DFT results

Mo(NtBu)2(NMe2)2 adsorbed on bare Cu(111), coverage 0.67 × 10¹⁴ cm⁻², molecular state / rev-vdW-DF2 / shortest bond from adsorbate N to surface Cu: 2.13 Å